DFT results

antipolar orthorhombic (Pbca) Hf0.25Zr0.75O2 with Ti on 6.25% of the cation sites, stress-free, one quasi-random Zr23Hf7Ti2O64 cell / r²SCAN+rVV10 (remark: not checked against measurements) / pseudocubic short-axis length 5.002 Å / intermediate pseudocubic lattice parameter 5.060 Å / longest pseudocubic lattice parameter 5.233 Å